First-principles data

gas-phase ligand-exchange reaction WOF4 + In(CH3)3 → WO(CH3)F3 + In(CH3)2F by ωB97X-D3(BJ) => W–F bond distance (reacting bond, first reactant) 1.85 Å, Mayer bond order of the reacting W-F bond in the first reactant 1.02, Hirshfeld atomic charge on tungsten in reactant 1 1.01 e, R_In–C (reacting bond in reactant 2) 2.15 Å, Mayer bond order of the reacting In-C bond in the second reactant 1.03, Hirshfeld charge at the In center of the second reactant 0.60 e
the reactant complex of the gas-phase abstraction WOF4 + SiCl3 → WOF3 + SiCl3F, doublet by ωB97X-D3(BJ) => W-F internuclear distance for the bond broken in going from reactants to products 1.87 Å, Mayer bond order of the reaction's scissile W–F bond 0.93, Si–F distance (bond formed in the reaction) 2.92 Å, Si-F Mayer bond order (bond formed by the reaction) 0.03
gas-phase ligand-exchange TS for WOF4 + Al(C2H5)3 → WO(C2H5)F3 + Al(C2H5)2F, singlet PES, step 2/2 by ωB97X-D3(BJ) => W-F internuclear distance for the bond broken in going from reactants to products 2.27 Å, Mayer bond order of the reaction's scissile W–F bond 0.27, Al-C internuclear distance for the bond broken in going from reactants to products 2.42 Å, Mayer bond order of the reaction's scissile Al–C bond 0.27, W–C distance (bond formed in the reaction) 2.22 Å, W-C Mayer bond order (bond formed by the reaction) 0.84
gas-phase ligand-exchange TS for WO(CH3)2F2 + Al(CH3)3 → WO(CH3)3F + Al(CH3)2F, singlet PES, step 2/2 by ωB97X-D3(BJ) => W-F internuclear distance for the bond broken in going from reactants to products 2.47 Å, Mayer bond order of the reaction's scissile W–F bond 0.16, Al-C internuclear distance for the bond broken in going from reactants to products 2.94 Å, Mayer bond order of the reaction's scissile Al–C bond 0.10, W–C distance (bond formed in the reaction) 2.18 Å, W-C Mayer bond order (bond formed by the reaction) 0.97